DFT results

Formula & Case & Theory & Remark & Quadrupole coupling eQVzz/h of ⁶⁷Zn [MHz] & Net spin on the atom (in its Voronoi cell) [electrons] \\
\hline
ZnO (zinc oxide) & pair made of S at the O position and a missing O atom, charge +1, spin 1/2, about Cs symmetry, nucleus: Zn with 3 O at 1.93 to 1.94 Å, 3.07 Å from the atom with the most spin, mean of 2 alike & DD-PBE0 on HSE06 geometries & this charge is never the stable one & 41.6 & 0.168 \\